{"compound": "Al5W", "space_group": "P6322", "system": "r2SCAN structure", "method": "HSE06 + Boltzmann transport with a constant mean free path", "remark": "the same calculation in r2SCAN missed its lab check", "ordinary RH (B ∥ a, B → 0, 295 K) [×10⁻¹⁰ m³/C]": -4.90, "low-field ordinary Hall coeff. (295 K, B ∥ c, n-type negative) [×10⁻¹⁰ m³/C]": 0.071, "ordinary Hall coefficient R0 in the weak-field limit at 295 K, averaged over directions (negative for electron-like carriers) [×10⁻¹⁰ m³/C]": -3.25}
{"compound": "clean GaN(10-10) surface", "system": "reaction Mg (adatom) + Ga (top layer) → Mg (top layer) + Ga (adatom) (an adatom's exchange into the top layer), 1.32 nm² cell", "method": "r²SCAN+rVV10", "remark": "not checked against measurements", "activation energy barrier (Ea) [eV]": 0.67, "reverse activation energy [eV]": 1.64}
{"compound": "pseudomorphic Ru on Ir(110)", "method": "r²SCAN+rVV10", "film strain from lattice misfit, fcc (110) at the same volume per atom as the unstrained state (positive for tension) [%]": 1.7}
{"compound": "bare Ru(0001)", "system": "reaction HfCp2Me2 → C12H15Hf* + H* (by C-H scission; HfCp2Me2 = bis(cyclopentadienyl)dimethylhafnium) at a full inhibitor layer of pyridine (bound by pyridine → pyridine*; 2.5 per nm²), 1.57 nm² cell", "method": "r²SCAN+rVV10", "remark": "the inhibitors move aside, over an unknown barrier", "Bader partial charge on the reacting Ru atom in the transition-state structure [e]": 0.14, "Bader partial charge on the reacting C atom in the transition-state structure [e]": -0.70, "Bader partial charge on the reacting H atom in the transition-state structure [e]": -0.10}
{"compound": "bare NiAl(110) following fluorine adsorption, 8.7 × 10¹⁴ cm⁻² F added", "system": "0.92 nm² cell", "method": "r²SCAN+rVV10", "remark": "a rebuilt layer, which a real surface needn't reach; from a provisional projection", "mean F-Al ICOHP for added F bonded to 2 Al [eV]": -4.58, "average F–Al ICOBI of added F atoms coordinated to 2 Al": 0.36}
{"compound": "orthorhombic RhSn2", "space_group": "Cmce", "system": "r2SCAN structure, axes b < c < a", "method": "HSE06 + Boltzmann transport with a constant relaxation time", "remark": "the same calculation in r2SCAN missed its lab check on Hall coefficients for a constant mean free path; so anisotropic that a polycrystal's value can lie far from the mean", "ordinary RH (B ∥ a, B → 0, 295 K) [×10⁻¹⁰ m³/C]": -2.54, "ordinary RH at 295 K (H ∥ b, low-field limit, negative if electron-like) [×10⁻¹⁰ m³/C]": 7.11, "low-field ordinary Hall coeff. (295 K, B ∥ c, n-type negative) [×10⁻¹⁰ m³/C]": 5.07, "ordinary Hall coefficient R0 in the weak-field limit at 295 K, averaged over directions (negative for electron-like carriers) [×10⁻¹⁰ m³/C]": 3.21}
{"compound": "splitting of surface-bound TiCl2 into surface-bound TiCl and one chlorine adatom on the silicon/titanium-terminated (131) face of C54 TiSi2 (a-axis shortest, c-axis longest)", "method": "rev-vdW-DF2", "remark": "this method puts whole depositions too far uphill", "energy of reaction with all species adsorbed separately [eV]": 0.85}
{"compound": "regular O atom near the interface of SiO2 on the polar faces of 4H-SiC", "system": "0.9 Å into the amorphous SiO2 from interface 1, the Si face, (0001), of 4H-SiC against SiO2, total charge +1, reaction: H in a bond of the channel → H on the interface's O", "method": "HISS", "remark": "one path at one site in one model; not checked against measurements", "forward energy barrier [eV]": 0.71, "reverse activation energy [eV]": 1.71, "reaction energy, ΔE [eV]": -1.00}
{"compound": "ZrCp(NMe2)3 adsorbed on α-cristobalite SiO2(101) with 2.4 OSiMe3 and 2.4 OH per nm²", "system": "coverage 0.61 per nm², intact", "method": "r²SCAN+rVV10", "remark": "distant slab atoms move, so it may depend on the cell's size; one of several forms of this termination", "distortion energy of the surface on adsorption [eV]": 0.06, "adsorbate strain energy (distortion/interaction analysis) [eV]": 0.04, "interaction energy between the distorted adsorbate and distorted surface [eV]": -0.86, "E_ads,nl (nonlocal dispersion part of the adsorption energy) [eV]": -0.65}
{"compound": "amorphous InGaZnO_x (In/Ga/Zn molar ratio 5/1/3)", "system": "Zn atom (bonded to 4 O at 1.94 to 2.04 Å), defect-free, quenched sample 2", "method": "LAK on r²SCAN geometries", "remark": "such values missed their lab check; a learned potential made the glass", "⁶⁷Zn C_Q [MHz]": 18.2}
{"compound": "bare NiSi (010) substrate (Pnma axes, b < a, c)", "system": "surface Ni atom (bonded to 4 Si, and to Cl of the adsorbate; 0.2 Å above the adsorbate-free surface's top heavy atom; one of 2 alike) beside reacted MoOCl4 (split into Cl3MoO (on Ni and Si) and Cl (on Si)), coverage 0.89 per nm²", "method": "r²SCAN ΔSCF on r²SCAN+rVV10 geometries", "remark": "its lab check passed, but had no case like this; the thin slab distorts; the surface is metastable, as it has a lower form; other products may be lower", "ΔBE(Ni 2p3/2) vs. the substrate peak [eV]": -0.91, "initial-state contribution to the Ni 2p3/2 core-level shift relative to the substrate peak [eV]": -0.82, "final-state component of the Ni 2p3/2 CLS (referenced to the substrate line) [eV]": -0.09}
{"compound": "chlorine-passivated Si(100)-2×1 surface with a single Cl on every dimer atom", "system": "C atom (bonded to H, C and N; one of 2 alike) of intact adsorbed imidazole, coverage 0.85 per nm²", "method": "r²SCAN ΔSCF on r²SCAN+rVV10 geometries", "remark": "a bond of the surface opens; less sure, as electrons probably drifted into a level that the hole pulls down", "C 1s core ionization energy (relative to the vacuum level of the surface with no adsorbate, calibrated using one experimental peak) [eV]": 291.79}